First-principles data

ordered Ta0.25Nb1.75N in P3m1, no. 156, oxygen on the nitrogen site (ON) (site 2 of 4), substitution level 1/16
functional: PBEsol
substitutional energy: -0.2 eV

TiMnTe8 in P422
functional: PBEsol+SOC
net spin moment: 0.2 μB per atom

HfAuIn in P-6m2, Cu substituting for Au, 1 in 12
functional: HISS
remark: doubtful
electronic DOS in a window of about ±0.4 eV centered on the Fermi energy: 0.351 states/eV per atom

Ti4VO8 in C2/m, neutral Ti vacancy (site 3 of 3), 26-atom cell
functional: r²SCAN
remark: doubtful
spin polarisation in the vicinity of the Fermi level: -21.39 %
net spin magnetization integrated over the cell: 1.073 μB